r2SCAN run on GaInZn2O5 (11-20) [P63/mmc, #194] finished: γ_surf = 1.23 J/m2
r2SCAN run on Be4CdTe5 [I-4, #82] finished: calculated smallest direct band-gap energy E_g,dir = 2.97 eV
r2SCAN run on AuLuBa2O4 [P4/mmm, #123] finished: average volume per atom = 19.4 Å^3/atom
r2SCAN run on Al2Au2Tb (103) [P4/nmm, #129] finished: E_vac − E_F = 4.18 eV
r2SCAN run on Sr4Ge2O [P21/m], (010) surface finished: r²SCAN adsorption energy E_ads of molecularly adsorbed N2 = -0.90 eV
r²SCAN+rVV10 run on In3ZnBa2 [Cm, #8] finished: ρ = 6.26 g/cm³, E_compound − E_competing phases = 18 meV/atom, cohesive energy E_c = 2.90 eV per atom, total density of states (TDOS) at E_F = 0.44 per eV per atom
r2SCAN run on GaCoMn [P3m1, #156] finished: shear elastic modulus = 65 GPa, Young's modulus (Y) = 167 GPa
r2SCAN run on GaMg2AgTe4 (110) [I-4, #82] finished: γ_surf = 0.56 J/m2
r²SCAN+rVV10 run on CuY3Ge2 [Pnma, #62] finished: ρ = 5.83 g/cm³, E_compound − E_competing phases = 11 meV/atom, cohesive energy E_c = 5.05 eV per atom, total density of states (TDOS) at E_F = 0.55 per eV per atom
r²SCAN+rVV10 run on ordered AgTe0.5Se0.5 [Cm, #8] finished: shear elastic modulus = 10 GPa, Young's modulus (Y) = 29 GPa
r2SCAN run on PbMgTh (114) [I4/mmm, #139] finished: γ_surf = 1.07 J/m2
r²SCAN+rVV10 run on RbLiSnO2 [C2/m] finished: B_0 = 28 GPa